Computed values

| Formula | Symmetry | System | Functional | Remark | Result |
|---|---|---|---|---|---|
| reaction Ru(C6H6)(chd)* + O* → Ru(cyclo[CH2CHCHCHCHCH])(C6H6)* + OH* on Ru(0001) precovered with 7.5 O per nm² | - | 1.59 nm² cell, chd: 1,3-cyclohexadiene | RPBE//rev-vdW-DF2 | - | ΔE‡ from the separately adsorbed reactants 0.93 eV |
| transition state in the aqueous oxidation of the Ge-Sn bond of GeH3-SnH3 (a cluster model of GeSn) by peracetic acid | - | 3 further explicit waters, etchant at 1 mol/L, one-step oxidation; at this point: Ge-O forms, Sn-O forms, Ge-Sn breaks and O-O breaks | B3LYP-D4/C-PCM | - | distance between the central Ge and the leaving Sn 2.769 Å; magnitude of the unstable-mode frequency 532 cm-1; length of the forming Ge–O bond 2.466 Å; entering group–reaction centre–leaving group angle 57 ° |
| diamond cubic silicon | Fd3̄m, cubic | Zn_Si-Sn_Si complex, charge -1, spin 1/2, about C3v symmetry, nucleus: Sn with 3 Si at 2.53 to 2.54 Å and 1 Zn at 2.66 Å, part of the defect and with the most spin | PBEsol on HSE06 geometries | the isotropic part lacks core polarization | Fermi contact term of the ¹¹⁹Sn hyperfine interaction -1228 MHz; A_dip(¹¹⁹Sn) (A∥ = A_iso + 2A_dip) -242 MHz |
| Ag₃Sb | Pmmn, orthorhombic | structure optimized with r2SCAN, axes chosen so that b > c > a | r2SCAN with spin–orbit coupling + Boltzmann transport with a constant mean free path | not checked against measurements | three-axis average of the transverse orbital MR at a field-mean free path product of 100 T nm 3.5 %; three-axis average of the transverse orbital MR at a field-mean free path product of 1000 T nm 92 %; longitudinal orbital MR (three-axis average, field × mean free path = 100 T nm) 1.3 %; longitudinal orbital MR (three-axis average, field × mean free path = 1000 T nm) 23 % |
| single gas-phase pair of neutral Y and Ba atoms | - | head-on approach along the lowest potential curve found, at the stated c.m. energy | scalar-relativistic MP2 | not checked against measurements | apsis of the collision at 1 eV 2.692 Å; apsis of the collision at 10 eV 1.923 Å; apsis of the collision at 30 eV 1.617 Å; apsis of the collision at 100 eV 1.280 Å; apsis of the collision at 300 eV 0.980 Å; apsis of the collision at 1000 eV 0.708 Å |
| bare W(110) surface relative to amorphous HfO₂ with 6.7 OH nm⁻² | - | initial uptake of tetrakis(dimethylamido)hafnium after the inhibitor 3-hexyne (100 Pa; a layer with a one-molecule gap in each cell wherever it stays), under 10 Pa of precursor | transition-state theory on rev-vdW-DF2//r2SCAN+rVV10 (no better than guessing on published processes) | this method missed its lab check on sticking probabilities; first steps on ideal surfaces, not a film's selectivity; one patch of a glass that a learned potential made; this approach missed its lab check on selectivity; uptake on W(110) is rough | log10 uptake rate on W(110) minus log10 uptake rate on HfO₂ at 150 °C -10.4; log10 uptake rate on W(110) minus log10 uptake rate on HfO₂ at 250 °C -10.5; log10 uptake rate on W(110) minus log10 uptake rate on HfO₂ at 350 °C -10.3 |
| decomposition of surface-bound SiF to F* and Si* on Si-terminated Mo₅Si₃ (110) | - | - | RPBE//rev-vdW-DF2 | not checked against measurements | ΔE_rxn (species adsorbed separately) 0.45 eV |
| zinc-blende BP | F-43m | interstitial O, neutral, 1e20 defects/cm³ | HSE06 (partly with r2SCAN force constants) + T-matrix and Boltzmann transport | the same calculation in r2SCAN missed its lab check; from a small supercell, whose images affect the defect strongly | average inverse relaxation time for phonon-defect scattering at 1.5 THz 0.017 ns⁻¹; average inverse relaxation time for phonon-defect scattering at 2 THz 0.064 ns⁻¹; average inverse relaxation time for phonon-defect scattering at 3 THz 0.97 ns⁻¹; average inverse relaxation time for phonon-defect scattering at 4 THz 81 ns⁻¹; average inverse relaxation time for phonon-defect scattering at 6 THz 64 ns⁻¹; average inverse relaxation time for phonon-defect scattering at 8 THz 63 ns⁻¹ |
| *Mo(NH)Cl₄ + *H → *Mo(NH)Cl₃ + *HCl over Mo/N-terminated β-phase Mo₂N(001) | - | - | rev-vdW-DF2 | this method puts whole depositions too far uphill; the program warned about an electronic state | ΔE_rxn (species adsorbed separately) 1.27 eV |
| the gas-phase ligand exchange Al(N(CH3)2)3 + Al(CH3)3 → Al(N(CH3)2)2(CH3) + Al(N(CH3)2)(CH3)2 | - | - | ωB97X-D3(BJ) | - | 298 K reaction entropy at 1 bar 17.9 J/(mol K); zero-point vibrational energy contribution to the heat of reaction 2.8 kJ/mol |
| the reaction Ni(tmeda)(C2H5)Cl* → Ni(tmeda)(C2H4)Cl* + H* on Al/Ni-terminated NiAl(110) | - | tmeda: tetramethylethylenediamine | optB88-vdW//rev-vdW-DF2 | the same calculation in rev-vdW-DF2 missed its lab check | forward activation barrier from the adsorbed reactant 1.53 eV |
| zincblende Si₀.₅Ge₀.₅ | - | Hᵢ, an ordered alloy, charge 0, spin 1/2, about C3v symmetry, nucleus: Ge with 4 Si at 2.40 to 2.42 Å, 4.0 Å from the atom with the most spin, mean of 3 alike | HSE06 | this charge is never the stable one; probably depends on the cell's size; sensitive to the k-mesh; the isotropic part lacks core polarization | ⁷³Ge hyperfine principal value A_1 (ordered by increasing magnitude) -1.25 MHz; ⁷³Ge principal hyperfine coupling constant of intermediate magnitude -1.40 MHz; largest-magnitude principal value of the ⁷³Ge hyperfine tensor -6.69 MHz |
| bare Mo(110) surface | - | reaction Mo(C6H6)2 → C12H11Mo* + H* (by C-H scission) at a full inhibitor layer of acetic acid (bound by AcOH → C2H3O* + O* + ½ H2; 3.9 per nm²), 1.54 nm² periodic slab model | r2SCAN+rVV10 | - | reacting C–H bond distance at the saddle point 1.53 Å; reacting H–Mo bond distance at the saddle point 1.84 Å; reacting C–Mo bond distance at the saddle point 2.41 Å |
| MgO | Fm-3m | Br on O's site, charge +1, no free-carrier scattering, 1e20 defects/cm³ | r2SCAN + T-matrix and Boltzmann transport | this method missed its lab check on dopants that give free carriers; the defect's scattering is probably a little low | phonon thermal conductivity k_ph at 300 K for a Casimir length of 20 nm 15.1 W/mK; phonon thermal conductivity k_ph at 300 K for a Casimir length of 100 nm 22.6 W/mK; phonon thermal conductivity k_ph at 300 K for a Casimir length of 1000 nm 30.1 W/mK |
| a-SiC:H with 42 at.% H (modeled as Si₄₀C₄₄H₆₀) | - | reaction Si-CH3 + H2 → Si-H + CH4 of one molecule with one Si-CH3 bond, at one 1.89 Å bond picked for a low transition state, with the attacked Si bonded to 3 C and 1 Si, and the leaving C to 3 H and 1 Si at angles of 107°, 107° and 119° to the bond | PBE0-D3(BJ) on r2SCAN+rVV10 geometries | barely checked against measurements; the glass is a bond-switching model; other bonds change too; probably about 0.2 eV too low, to judge by coupled cluster on molecules | saddle-point energy (isolated molecule + pristine glass taken as zero) 2.62 eV; barrier height from the molecule's lowest-energy configuration adjacent to the bond 2.38 eV |
| tetragonal PbTiO3 | P4mm | interstitial As | HSE06 | a lower state may be missing; an unsure finite-size correction; the host's gap is unsure; this method missed its lab check | transition level (5+/3+) above E_v 0.87 eV; transition level (5+/3+) below E_c 2.28 eV |
| gas-phase dissociative electron attachment e⁻ + BMe2(OEt) → BMe2 + OEt⁻ | - | - | B2GP-PLYP-D3(BJ)//ωB97X-D3(BJ) | not checked against measurements | thermochemical onset at 0 K 4.19 eV |
| clean (110)-oriented InP surface | - | reaction Si2H6(g) → SiH3* + SiH3* (dissociative adsorption; SiH3 goes to the In atom and SiH3 to the P atom) at two top atoms that surface each other across a trough (bare In and bare P), computational cell spanning 1.47 nm^2 | RPBE//r2SCAN+rVV10 | r2SCAN+rVV10 missed its lab check on barriers | reaction barrier with respect to the adsorbed initial state 0.93 eV; transition-state energy relative to the separated reactants 1.13 eV; activation barrier for the reverse reaction 0.95 eV; overall energy barrier (largest rise from any state to a subsequent one) 1.13 eV |
| non-crystalline Si₃N₄ with 4.3 surface NH₂ and 4.3 surface NH per square nanometer | - | reaction N-H* + APTES → N-Si(OEt)2(C3H8N)* + EtOH (APTES = (3-aminopropyl)triethoxysilane), 1.16 nm² periodic slab model | r2SCAN+rVV10 | one patch of a glass that a learned potential made; the slab has a lower form | d_TS(H–O) of the bond formed in the reaction 1.31 Å; d_TS(Si–N) of the bond formed in the reaction 1.76 Å; N–H separation at the saddle point for the bond that breaks 1.21 Å; Si–O separation at the saddle point for the bond that breaks 2.09 Å; lower limit of the transition-state imaginary frequency 459 cm-1 |
| amorphous phase of In-Ga-Zn-O with 5:1:6 cation stoichiometry | - | metal with the most spin at an O vacancy (charge +1) | HSE06 on r2SCAN geometries | not checked against measurements; a learned potential made the glass; the isotropic part lacks core polarization; such forms are almost never the stable ones; most sites may ionize in a larger cell | isotropic ⁶⁷Zn hyperfine coupling (mean over 4 sites where that is Zn) 200 MHz; isotropic ⁶⁷Zn hyperfine coupling (lowest of 4 sites where that is Zn) 154 MHz; isotropic ⁶⁷Zn hyperfine coupling (highest of 4 sites where that is Zn) 268 MHz; scatter (1σ) of the isotropic ⁶⁷Zn hyperfine coupling (over 4 sites where that is Zn) 52 MHz |
| gaseous Ni(CO)3(py)⁻ | - | doublet, anion of: tricarbonyl(pyridine)nickel | ωB97X-D3(BJ) | - | shortest Ni–C bond length (central atom to ligand) 1.793 Å; maximum Ni–C distance (central atom to ligand) 1.805 Å; Ni-N internuclear distance 2.027 Å; smallest C–Ni–C bond angle 112 °; ∠(C–Ni–C)_max 113 °; smallest C–Ni–N valence angle 105 ° |
| amorphous HfO₂ with 6.7 OH/nm² | - | reaction SiMe3(NEt2) → SiMe3* + NEt2* (SiMe3(NEt2) = (diethylamino)trimethylsilane), 1.19 nm² periodic slab model | HSE06-D3(BJ)//r2SCAN+rVV10 | not checked against measurements; a product has no bond to the surface, and might desorb; one patch of a glass that a learned potential made | energy change of reaction from isolated reactants to adsorbed products -0.75 eV |
| ordered Hf₀.₅Zr₀.₅O₂ | P2₁, monoclinic | Cu_Zr, chemically ordered alloy, growth conditions giving the lowest formation energy, Δμ(Cu) = -0.47 eV, Δμ(Zr) = -9.04 eV with respect to elemental Cu and Zr | r2SCAN with HSE06 band edges | not checked against measurements | defect formation energy of the +3 charge state for E_F at the valence band edge 1.12 eV; defect formation energy of the +2 charge state for E_F at the valence band edge 1.64 eV; defect formation energy of the +1 charge state for E_F at the valence band edge 2.29 eV; defect formation energy of the 0 charge state for E_F at the valence band edge 3.54 eV; defect formation energy of the -1 charge state for E_F at the valence band edge 4.46 eV; defect formation energy of the -2 charge state for E_F at the valence band edge 6.38 eV |
| Q³ α-cristobalite SiO₂(101) surface (4.9 SiOH nm⁻²) | - | band of the rock of CH2 bonded to two C (mixed with the rock of CH3 bonded to C; one mode per cell) at the reacting site after the step O-H* + Ru(EtCp)(dmpd) → O-Ru(EtCp)* + Hdmpd (dmpd = 2,4-dimethylpentadienyl), slab model with a cell area of 1.6 nm² | PBEsol | such values missed their lab check in r2SCAN+rVV10; the product may have lower forms | band position (harmonic approximation) 757 cm-1 |